CaY2S4 [Pnma], Ca and Y on each other's sites, charge: 0 by r2SCAN → energy cost of swapping two nearby atoms 0.29 eV
Sc2Te3 [Fddd], Sc and Te on each other's sites, charge: 0 by r2SCAN+rVV10 (remark: ends as another defect, in which an exchanged atom lies far from the site that it was given) → energy cost of swapping two nearby atoms 6.37 eV
higher manganese silicide Mn₄Si₇, interchange of one Mn atom and one Si atom, charge: 0 by r2SCAN → energy cost of swapping two nearby atoms 4.07 eV
Bi₃In₅S₁₂ [C2/m], interchange of one Bi atom and one In atom, charge: 0 by r2SCAN → energy cost of swapping two nearby atoms 0.70 eV
ZnAu2F8 [P21/c], Au and Zn on each other's sites, charge: 0 by r2SCAN → energy cost of swapping two nearby atoms 2.19 eV
YZnSn2 [P4/nmm], Sn and Zn on each other's sites, charge: 0 by r2SCAN → energy cost of swapping two nearby atoms 0.94 eV
Sr₃MnN₃ [P6₃/m], interchange of one Mn atom and one Sr atom, charge: 0 by r2SCAN (remark: ends as another defect, in which an exchanged atom lies far from the site that it was given) → energy cost of swapping two nearby atoms 4.48 eV
Zn5Se4S [R3m], S and Se on each other's sites, charge: 0 by r2SCAN → energy cost of swapping two nearby atoms -0.07 eV
Fe₃Pd₈ [C2/m], interchange of one Fe atom and one Pd atom, charge: 0 by r2SCAN → energy cost of swapping two nearby atoms 0.19 eV
YSc₅N₆ [C2/m], interchange of one Sc atom and one Y atom, charge: 0 by r2SCAN → energy cost of swapping two nearby atoms 0.00 eV
shandite-type Ni3Sn2S2 [R-3m], Ni and Sn on each other's sites, charge: 0 by r2SCAN (remark: ends as another defect, in which an exchanged atom lies far from the site that it was given) → energy cost of swapping two nearby atoms 3.69 eV
HfGeTe4 [Cmc21], Ge and Hf on each other's sites, charge: 0 by r2SCAN+rVV10 → energy cost of swapping two nearby atoms 0.76 eV
YSn2 [Cmcm], Sn and Y on each other's sites, charge: 0 by r2SCAN → energy cost of swapping two nearby atoms 2.44 eV
In(TeO₃)F [P2₁/c], interchange of one In atom and one Te atom, charge: 0 by r2SCAN+rVV10 → energy cost of swapping two nearby atoms 1.66 eV
Gd2MoO6 [C2/c], Gd and Mo on each other's sites, charge: 0 by r2SCAN → energy cost of swapping two nearby atoms 2.42 eV
α-SrCr₂O₄, interchange of one Cr atom and one Sr atom, charge: 0 by r2SCAN+U → energy cost of swapping two nearby atoms 5.68 eV